First-principles data

DFT-HSE06 predicts that a chromium-on-boron substitution (Cr_B) in boron nitride [F-43m] (charge -2, spin 5/2, about Td symmetry, nucleus: B with 4 N at 1.55 to 1.57 Å, 4.41 Å from the atom with the most spin, mean of 12 alike) (remark: in a test radical the isotropic part was over 25% off the all-electron value) has an a_iso(¹¹B) of 0.20 MHz and a dipolar hyperfine coupling T of ¹¹B (A∥ = a_iso + 2T) of 0.25 MHz.